Computed values

rhombohedral perovskite LaCuO3, fluorine at the oxygen position (FO), 1 out of 24
functional: SevenNet-0 (machine-learned potential)
substitution energy: -1.71 eV

LaB2C (R-3m), Y substituting for La (3-fold site), 1 in 6
functional: DFT-HSE06
substitution energy: -0.31 eV